amorphous HfO2 with 6.7 OH per nm², H2O adsorbed on a full inhibitor layer of HCOOH (bound by HCOOH + OH* → CHO2* + H2O; 6.7 per nm²), 1.19 nm² cell by rev-vdW-DF2//r2SCAN+rVV10 (remark: r2SCAN+rVV10 missed its lab check on layers' densities and losses; one patch of a glass that a learned potential made) => adsorption energy for molecular (undissociated) adsorption, negative if favourable -0.62 eV
bare TiN(100), Mo(CO)6 adsorbed on a full inhibitor layer of 3-hexyne (bound by hexyne → C6H9* + ½ H2; 2.8 per nm²), 1.78 nm² cell by rev-vdW-DF2//r2SCAN+rVV10 (remark: not checked against measurements; its electronic state is in doubt) => adsorption energy for molecular (undissociated) adsorption, negative if favourable -0.34 eV
clean W(110), dicarbonyl(methylcyclopentadienyl)(nitrosyl)molybdenum adsorbed on a full inhibitor layer of butanethiol (bound by BuSH → C4H9S* + ½ H2; 6.1 per nm²), less one molecule per cell,, 1.48 nm² supercell by optB88-vdW//r2SCAN+rVV10 (remark: not checked against measurements; it binds more strongly between the inhibitors; the reference layer relaxed to a lower form) => adsorption energy for molecular (undissociated) adsorption, negative if favourable -0.84 eV